Q: What does HSE06@PBE give for an atomically thin sheet of Sb2STe2 (R3m) (2L) (remark: doubtful)?
A: The ionization potential is 5.8 eV.

Task: estimate the PBEsol result for an atomically thin sheet of Sn5S7Se3 (remark: doubtful).
Answer: ionization potential 6.2 eV

Task: estimate the PBE0@PBE result for an AlGa4InN6(010) slab (Cm) (14.7 Å thick).
Answer: ionization potential 7.2 eV

Q: What does PBE give for a VTaO5(010) slab (P21/m) (9.4 Å thick)?
A: The ionization potential is 6.4 eV.

Task: estimate the LDA result for a GaInAsBi(11-20) slab (P3m1) (4.3 Å thick).
Answer: ionization potential 5.1 eV

Q: What does r²SCAN+rVV10 give for an atomically thin sheet of 1T-hafnium diselenide (P-3m1) (4L)?
A: The ionization potential is 5.9 eV.

Q: What does r2SCAN give for an Al2GaAs2P(11-20) slab (P3m1) (4.0 Å thick)?
A: The ionization potential is 5.9 eV.

Q: What does SCAN give for the (001) surface of FePtSi2 (P21) (4.7 Å film) (remark: doubtful)?
A: The ionization potential is 5.2 eV.